Calculated properties

[LAK on r2SCAN geometries] a-GaZnO (Ga:Zn = 1:5), O atom (bonded to 4 Zn at 1.95 to 2.01 Å), sample 3, generated by quenching, no defect introduced (remark: such values missed their lab check; a learned potential made the glass): ¹⁷O NMR quadrupolar coupling parameter C_Q = -2.48 MHz
[ωB97M-V/SMD//B3LYP-D4] aqueous cleavage of the Sn-O bond of Sn(OH)3-OSn(OH)2CH3 (a cluster model of a tin-oxo resist) by OH⁻, microsolvated by 3 additional H2O, c(etchant) = 1 mol/L, bond hydrolysis (remark: this method missed its lab check; the change with temperature is unreliable; the metal has fewer neighbors than in many solids, so may react far more easily than its film; the metal may hold too few waters; ωB97M-V's barriers on metals are below measured ones; forms with a further bridge, which can be much lower, were left out): effective activation Gibbs energy at 80 °C (maximum rise above the lowest preceding minimum, reactants included) = 36.8 kJ/mol, decadic logarithm of the Eyring–Polanyi rate per bond in s⁻¹ at 80 °C with etchant at 1 mol dm⁻³ = 7.4
[GGA-PBEsol] Au adatom on W(211) (remark: the same calculation in r2SCAN+rVV10 missed its lab check on barriers): lowest-barrier direction's hop activation energy = 0.310 eV, second-lowest directional hopping barrier for surface diffusion = 0.557 eV
[LC-ωPBE-D3(BJ)/SMD//B3LYP-D4] the aqueous cleavage of the Si-C bond of SiH-CH2 at a corner of the cage Si4(CH2)6, whose other corners bear H (a cluster model of SiC) by acid hydrolysis with H3O⁺, 3 further explicit waters, etchant at 1 mol/L, dissociative path (remark: this method missed its lab check; in ωB97M-V/SMD it lies below a neighboring minimum, so is no barrier from that side; probably too high, as the hydronium must stay beside the bond): Gibbs energy of the second transition state relative to the separated reactants (Si-C breaks, 25 °C) = 169.4 kJ/mol
[r²SCAN] Si-substituted cubic BN (F-43m) ([Si] = 2.7×10²¹ cm⁻³, 3.12% of B sites), periodic arrangement of neutral dopant atoms, cell size and shape as in the undoped r2SCAN bulk (remark: not checked against measurements): mean lattice strain Δa/a on cell relaxation = 0.650 %, fractional lattice constant change divided by dopant number density = 2.45 Å³, calculated band gap change due to dopant-induced lattice strain alone = -0.026 eV
[HSE06] interstitial H in amorphous In-Sn-Zn oxide (In:Sn:Zn = 3:1:2), 145-atom sample no. 6, Fermi level at the conduction band minimum, against ½H2 (remark: a learned potential made the glass; not checked against measurements): ΔEf of the most stable configuration among the sites, q = +1 = -1.26 eV, E_form at the most stable site (q = -1, hydride only for q = -1) = 1.05 eV
[HSE06 on r2SCAN geometries] initially bare monoclinic HfO2(-111), after adding 10.7 HF per nm², one impact of a neutral 50 eV Ar atom, at normal incidence, lateral offsets 1.26 Å from H (0.3 Å down from the top) and 1.79 Å from F (0.2 Å down from the top), surface at 0 K, at F_max on the projectile (remark: not checked against measurements; one trajectory, not a mean): potential energy U, with U = 0 for the slab at rest and the projectile infinitely far away = 15.59 eV
[r²SCAN] a-GaZnO (Ga:Zn = 1:1), O atom (bonded to 1 Ga and 2 Zn; 2.80 Å from the defect) at an O vacancy holding two H (charge +2; as one H on metal and a hydroxyl; the missing O was bonded to 2 Ga and 1 Zn; nearest metals Ga at 1.8 Å, Zn at 2.2 Å, Ga at 2.9 Å, Zn at 3.1 Å and Ga at 3.2 Å) (remark: such values missed their lab check; a learned potential made the glass): ¹⁷O NMR quadrupolar coupling parameter C_Q = 4.72 MHz, EFG tensor asymmetry = 0.69
[r2SCAN with semicore states] a-GaZnO (Ga:Zn = 1:2), O atom (bonded to 1 Ga and 3 Zn at 1.82 to 2.40 Å), sample 4, generated by quenching, no defect introduced (remark: such values missed their lab check; a learned potential made the glass): ¹⁷O NMR quadrupolar coupling parameter C_Q = 4.39 MHz
[r²SCAN] a-InGaO (In:Ga = 1:2), Ga atom (bonded to 4 O; 3.30 Å from the defect) at interstitial H (charge -1; as H on metal; nearest metals Ga at 1.6 Å, In at 1.9 Å, Ga at 2.9 Å, Ga at 3.3 Å and In at 3.6 Å) (remark: not checked against measurements; a learned potential made the glass; usually not the lowest form at this charge; without the cell's charged background, about 0.2 eV higher per unit of positive charge; with the core hole its sign may differ): initial-state Ga 1s core-level binding energy shift relative to the Ga average in the defect-free film = 0.00 eV, Ga 1s BE shift (initial state only, same atom, defective minus pristine) = 0.06 eV
[r2SCAN with HSE06 band edges + a polaron self-interaction correction] alpha-Ga2O3, Sr-on-Ga substitution (remark: this method missed its lab check on levels): zero-phonon energy for electron capture at a centre of charge 0 = 3.10 eV, reorganisation energy λ for electron capture by a centre of charge 0 = 1.28 eV, mean phonon energy Eph for capture of an electron by the 0 charge state = 70 meV, lower bound to the Huang-Rhys S factor for electron capture at a centre in charge state 0 = 18.4, classical NMP barrier (e⁻ capture, initial charge state 0) = 0.64 eV, luminescence band width at room temperature for capture of an electron by the defect with charge 0 = 0.75 eV
[r²SCAN] O-vacancy defect near the interface between Si4O5N2 and Si(001), 1.3 Å into the Si from interface 2, total charge 0, reaction: Si-Si + H2 → Si-H + H-Si (remark: one path at one site in one model; not checked against measurements): energy of the initial state with respect to the neutral site plus free H2 = 0.50 eV, ETS relative to neutral site + H2(g) = 1.49 eV, EFS − E(site⁰) − E(H2, gas) = 0.05 eV
[r2SCAN+rVV10] PdCl2 bulk (space group Pnnm), etch reaction PdCl2(s) + 2 CF3COOH(g) → Pd(CF3COO)2(g) + 2 HCl(g): energy of the overall reaction per atom removed = 2.60 eV
[rev-vdW-DF2] CH2CHCHCO* on Al/Ru-terminated RuAl(110): zero-point energy change on adsorption (ΔZPE) = 0.02 eV, Bader net charge Q_ads = -1.26 e, ΔΦ (after minus before adsorption) at one adsorbate per 1.01 nm² = -0.31 eV, wavenumber of the stiffest harmonic adsorbate mode = 3033 cm⁻¹
[HISS] Si dangling bond (backed by three N) with added Cl near the interface of SiO2 on Si3N4 (model 2), at a depth of 2.3 Å in amorphous Si3N4 from interface 1 (remark: one site in one model; the site was built around H, so may be tight; a lower structure may be missing; not checked against measurements): energy gain on capture of a free Cl atom (positive if bound) without change of the charge state 0 = 4.30 eV, energy released on binding a free Cl atom, with the Fermi level at the valence-band maximum of amorphous Si3N4 = 2.48 eV, Cl binding energy with EF at midgap of a-Si3N4 (free-atom reference, positive = bound) = 4.30 eV, Cl binding energy with EF at the conduction band edge of a-Si3N4 (free-atom reference, positive = bound) = 2.36 eV
[r2SCAN with HSE06 band edges] InAl3As4 (space group P-43m), B-on-As substitution, ordered alloy, elemental reference states for all atomic chemical potentials (remark: not checked against measurements): defect formation enthalpy with the Fermi energy at midgap = 2.97 eV, equilibrium charge state for a mid-gap Fermi level = -2 e
[ωB97M-V/C-PCM//B3LYP-D4] reaction in which H2O2 in water oxidizes the indium–arsenic bond of the InAs model cluster In(OH)2(H2O)-AsH2, microsolvated by 2 additional H2O, c(etchant) = 1 mol/L, oxidation in multiple steps (remark: this method missed its lab check; includes the metal's uptake of water; the metal may hold too few waters): Gibbs energy change ΔG for forming the prereaction complex from the separated reactants at 25 °C = -17.1 kJ/mol, Gibbs energy of activation for TS1 measured from the separated reactants (In-O formation and H transfer, 25 °C) = 25.4 kJ/mol, Gibbs energy with respect to the infinitely separated reactants of the intermediate with the bond intact and a new group other than water coordinated to the metal at 25 °C = -18.9 kJ/mol, G(product complex) − G(separated reactants) at 25 °C = -273.1 kJ/mol
[r²SCAN] a-GaZnO (Ga:Zn = 5:1), Zn atom (bonded to 4 O; to 5 O without the defect; 2.92 Å from the defect) at interstitial H (charge +1; as a hydroxyl; nearest metals Ga at 2.3 Å, Ga at 2.8 Å, Ga at 2.9 Å, Zn at 2.9 Å and Ga at 3.1 Å) (remark: such values missed their lab check; a learned potential made the glass): ⁶⁷Zn NMR quadrupolar coupling parameter C_Q = 26.7 MHz, EFG tensor asymmetry = 0.54
[a mean-field microkinetic model on optB88-vdW//rev-vdW-DF2 (worse than guessing on published processes)] thermal ALD of MoSi2 on Si-terminated tetragonal MoSi2(112) by sequential exposure to Mo(N(CH3)2)4 and SiH2I2, doses: 10 Pa for 2 s then 100 Pa for 10 s, with 5 s purges (remark: this model missed its lab check; growth from the precursor alone may be false; the model has no sink for the precursor's carbon, so any that stays limits growth; unlimited, CVD-like growth from an endless supply of gas, off the film's composition): net growth per cycle of molybdenum at a deposition temperature of 200 °C = 1.6 atoms/nm²
[HSE06] interstitial-type H defect near the interface of an orthorhombic HfO2(100) layer on non-crystalline Al2O3, 3.5 Å from interface 1 in a-Al2O3, bonded to 1 O for q = +1 and to 2 Al for q = -1 (remark: one site in one model; a metastable level; its depth differs with its charge; this method missed its lab check): ε(+1/0) − E_VBM (orthorhombic HfO2) = 5.76 eV, (+1/0) CTL below the CBM of orthorhombic HfO2 = 0.27 eV, defect level (+1/0) above EV of a-Al2O3 = 5.33 eV, trap level (+1/0) below EC of a-Al2O3 = 0.11 eV
[TASK] O vacancy near the interface of nitrided SiO2 on 4H-SiC(11-20), z = 0.6 Å into a-SiO2 (z = 0 at interface 1), bonding neighbors: 2 Si (remark: one site in one model; shallow levels aren't counted): charge state stable throughout the bandgap of 4H-SiC = 0.00 e
[r²SCAN] Pd (space group Fm-3m), Br in an interstitial position, most stable position, Br coordination: 6 Pd, Br source: Br2(g) (remark: not checked against measurements; run without spin, though r2SCAN would give the crystal moments; the small cell strains the interstitial, raising its energy): heat of solution without zero-point correction = 3.93 eV, ZPE-corrected solution energy = 3.97 eV
[B3LYP-D4/C-PCM with no outer waters] [Hf(HPO4)2(OH)(H2O)2]⁻ in aqueous solution, pentagonal bipyramidal, singlet, ligand bound by 4 phosphoryl O, protonated at phosphoryl O ×2; ligand, in any protonation state: phosphate: d(O–H) of the most positively charged hydrogen = 0.972 Å, E_ZPE = 304.2 kJ/mol, ligancy of Hf = 7
[RPBE//r2SCAN+rVV10] H-terminated Ge(110) (one H per surface Ge atom), etch step (*Ge)(*GeH)Ge(OH)2 + H2O(g) → (*GeH)Ge(OH)3 + *GeH (H2O breaking the Ge-Ge back bond; once the site has reacted with 1 H2O), 1.36 nm² surface cell (remark: not checked against measurements): adsorption energy of the pre-reaction complex (negative if exothermic) = -0.16 eV, reaction energy ΔEr (product relative to isolated reactants) = -0.41 eV
[HISS] wurtzite AlN (space group P63mc), Zn–vacancy complex (Zn_Al–V_Al), N↑ − N↓ equivalent to 2 μB at q = 0 and 3 μB at q = -1 (remark: the spin is unsure; may be a broken-symmetry spin state; this method missed its lab check): E(0/1−) - E_VBM = 2.17 eV, E_CBM - E(0/1−) = 4.45 eV
[HSE06 on r2SCAN geometries] amorphous In-Ga oxide (In:Ga = 1:5), Ga atom (bonded to 4 O and 1 H; to 5 O without the defect; 1.74 Å from the defect) at an O vacancy with one H 2.9 Å away (charge -1; as H on metal; the missing O was bonded to 4 Ga; the metals nearest to the vacant site are Ga at 1.4 Å, Ga at 1.5 Å, Ga at 2.4 Å, Ga at 3.5 Å and Ga at 3.8 Å) (remark: such values missed their lab check; a learned potential made the glass; metals trap two of the electrons, and in HSE06 such forms are almost never as stable as charge +1): ⁷¹Ga quadrupole coupling constant (C_Q) = 19.7 MHz
[r²SCAN] a-In–Ga–Zn–O with cation ratio In:Ga:Zn = 5:1:6, Zn atom (neighbours O at 1.92, 1.95, 2.05 and 2.12 Å; nearest metal Zn at 2.80 Å; 2.23 Å from the defect) at interstitial H (charge +1; as a hydroxyl; nearest metals Zn at 2.2 Å, In at 2.5 Å, Zn at 2.5 Å, In at 2.5 Å and In at 2.6 Å) (remark: not checked against measurements; a learned potential made the glass; without the cell's charged background, about 0.2 eV higher per unit of positive charge; with the core hole its sign may differ): initial-state Zn 1s core-level binding energy shift relative to the Zn average in the defect-free film = 0.32 eV, Zn 1s BE shift (initial state only, same atom, defective minus pristine) = 0.43 eV
[G0W0@ωB97X-D3(BJ)//ωB97X-D3(BJ)] gaseous MoF5(NCO), name: pentafluoro(isocyanato)molybdenum (remark: not checked against measurements): binding energy of occupied level 13, counted from the highest, with levels of like energy grouped = 30.0 eV, binding energy of occupied level 14, counted from the highest, with levels of like energy grouped = 35.5 eV, binding energy of occupied level 15, counted from the highest, with levels of like energy grouped = 36.5 eV, binding energy of occupied level 16, counted from the highest, with levels of like energy grouped = 37.3 eV
[HSE06] baddeleyite (ZrO2), Cl–Si complex (Cl_O–Si_Zr), charge 0, spin 1/2, on the O site with 3 Zr at a mean 2.09 Å, about C1 symmetry, nucleus: Si with 5 O at 1.72 to 1.86 Å and 1 Cl at 2.35 Å, part of the defect, 4.67 Å from the atom with the most spin (remark: this charge is never the stable one; the isotropic part lacks core polarization): eigenvalue of A(²⁹Si) closest to zero = -0.07 MHz, intermediate-magnitude principal value of the ²⁹Si hyperfine tensor = -0.09 MHz, largest-magnitude principal value of the ²⁹Si hyperfine tensor = -0.30 MHz
[PBEsol ΔSCF on r2SCAN+rVV10 geometries] Si0.5Ge0.5(100)-(2×1) slab whose dimer atoms each carry one Cl, Mg atom (in C5H5Mg; bonded to 5 C, and to 2 Cl of the surface) of reacted MgCp2 (turned into C10H10ClMg (with Cl from the slab, on Cl and Si)), adsorption density 0.82 nm⁻² (remark: its lab check passed, but had no case like this; one random arrangement of the alloy; its calibration, in a metal, may not carry over; other products may be lower): Mg 2p3/2 BE (vs. E_vac of the adsorbate-free surface, one-point calibration to experiment) = 56.00 eV
[transition-state theory on r2SCAN+rVV10] borophosphosilicate glass (Si28B6P4O75, B:P:Si = 3:2:14), reaction Si-O + HCl → Si-Cl + H-O of one molecule with one Si-O bond, a single typical 1.61 Å bond between the attacked Si (bound to 4 O) and the leaving O (bound to 2 Si, bond angle 150°) (remark: not checked against measurements; the glass is a bond-switching model; may be several orders of magnitude too high; no tunnelling or back reaction): log10 of the reaction rate constant k in s⁻¹ at 25 °C, starting from the molecular precursor state beside the bond = -22.1, base-10 logarithm of the per-bond reaction rate in s⁻¹ under equilibrium with the gas phase (p = 1 bar, T = 25 °C) = -23.1
[r²SCAN] thallium-doped diamond (Fd-3m, 1.56% of C sites substituted, 2.8×10²¹ cm⁻³), periodic neutral impurities, r2SCAN lattice of the undoped host, spin-orbit coupling neglected (remark: not checked against measurements; the valence band edge is ill-defined): calculated Tl p in-gap level position (minority spin, mean) relative to the valence band maximum = 1.03 eV, calculated minority-spin Tl p gap-level bottom above the VBM = 0.58 eV, calculated top of the minority-spin Tl p impurity band in the band gap, measured from the valence band maximum = 1.32 eV, filling of the minority-spin Tl p level in the gap = 77 %, fraction on the thallium atom of the minority-spin Tl p level in the gap = 27 %